Calculated properties

AlIr (Pm-3m) | DFT-r2SCAN (remark: not checked against measurements) | bulk ballistic G/A along [111] (T = 300 K): 0.308 ×10¹⁵ S/m²
Ir (Fm-3m) | PBEsol + non-self-consistent spin-orbit coupling on rescaled r²SCAN geometries (remark: not checked against measurements) | bulk ballistic G/A along [110] (T = 300 K): 1.94 ×10¹⁵ S/m²